First-principles data

PBEsol+DMFT predicts that Ag3Ti (space group Pmmn) has a theoretical band gap of 0.0 eV.

DFT (PBEsol) predicts that Mg2SnSiN4 (space group Cm) (1 + 1 superlattice) has a theoretical band gap of 1.3 eV.